{"compound": "Sr2CuFeO3Se", "space_group": "P4/nmm", "method": "PET-OMat-S (machine-learned potential)", "remark": "without LO-TO splitting", "highest Γ-point phonon frequency [1/cm]": 613}
{"compound": "AlIn5P6", "space_group": "P31m", "method": "PET-MAD-S 1.6 (machine-learned potential)", "remark": "without LO-TO splitting", "highest Γ-point phonon frequency [1/cm]": 402}
{"compound": "Cs2TiCl2Br4", "space_group": "I4/mmm", "method": "SevenNet-0 (machine-learned potential)", "remark": "without LO-TO splitting", "highest Γ-point phonon frequency [1/cm]": 329}
{"compound": "TaIn2O4", "space_group": "Imma", "method": "SevenNet-0 (machine-learned potential)", "remark": "doubtful: it relaxed to a cell whose proportions differ from the given one's by over 8%; without LO-TO splitting", "highest Γ-point phonon frequency [1/cm]": 654}
{"compound": "Re3Pt12Ni", "space_group": "P4/mmm", "method": "PET-OMat-S (machine-learned potential)", "remark": "without LO-TO splitting", "highest Γ-point phonon frequency [1/cm]": 184}
{"compound": "Ni2AuZn", "space_group": "I4/mmm", "method": "PET-OMat-S (machine-learned potential)", "remark": "without LO-TO splitting", "highest Γ-point phonon frequency [1/cm]": 230}
{"compound": "PbSn2S3", "space_group": "P-3m1", "method": "r2SCAN", "remark": "without LO-TO splitting", "highest Γ-point phonon frequency [1/cm]": 235}
{"compound": "Hg2MgO3", "space_group": "Cmc21", "method": "SevenNet-l3i5 (machine-learned potential)", "remark": "without LO-TO splitting", "highest Γ-point phonon frequency [1/cm]": 498}